Computed values

According to r2SCAN, MnCoPd2Cu8 (I4mm, No. 107) (at the lattice parameters of MnCoPd2Ni8) has a magnetic moment of 0.49 μB per atom.